First-principles data

Formula	Case	Functional	Remark	Result
unsupported (011) nanosheet comprising 8 cationic layers of m-ZrO2 (P21/c)	with 1 × (3 O replaced by 2 N) on each face per 38 Å² cell	r²SCAN+rVV10	not checked against measurements	mean bond length of N bound to 4 cations (inside the film) 2.12 Å; mean Bader charge of N bound to 4 cations (inside the film) -1.64 e
a free-standing (112) film of 8 cation layers cut from tetragonal (P42/nmc) Hf0.5Zr0.5O2	indexed on a 3.6 × 3.6 × 5.2 Å cell, Hf and Zr in alternate planes, with 1 × (O replaced by NH) on each face per 37 Å² cell	r²SCAN+rVV10	not checked against measurements; it may have no barrier to the lower form; only metastable	mean bond length of N bound to 4 cations (inside the film) 2.12 Å; mean Bader charge of N bound to 4 cations (inside the film) -1.65 e
substrate-free film of 2 cation layers cut parallel to (0001) from a wurtzite-type AlN crystal (P63mc)	bare, faces named by its polarization as cut	r²SCAN+rVV10	not checked against measurements; the film left that phase as it relaxed, and what it became depends on the search	mean bond length of N bound to 4 cations (at the polarization's positive face) 1.88 Å; mean Bader charge of N bound to 4 cations (at the polarization's positive face) -2.41 e
antipolar Pbca HfO2 (100) slab in vacuum (6 cation layers)	indexed on a 10.0 × 5.2 × 5.0 Å cell, with 1 × (3 O replaced by 2 N) on each face per 26 Å² cell	r²SCAN+rVV10	not checked against measurements	mean bond length of N bound to 4 cations (at the surface) 2.15 Å; mean Bader charge of N bound to 4 cations (at the surface) -1.72 e; mean bond length of O bound to 2 cations (at the surface) 2.02 Å; mean Bader charge of O bound to 2 cations (at the surface) -1.30 e